Calculated properties

- monoclinic HfO₂ (P2₁/c), F_O-S_O associate, charge 0, spin 1/2, on the O site with 3 Hf at a mean 2.08 Å and the O site with 3 Hf at a mean 2.08 Å, about C1 symmetry, nucleus: Hf with 7 O at 2.05 to 2.27 Å, 3.49 Å from the atom with the most spin: DD-PBE0 on HSE06 geometries (remark: hardly checked against measurements for such a metal; this charge is never the stable one; the orbital term is left out, and may be large; the isotropic part lacks core polarization) isotropic hyperfine coupling constant of ¹⁷⁷Hf 9.94 MHz, axial part (A∥ − A_iso)/2 of the ¹⁷⁷Hf hyperfine tensor -0.38 MHz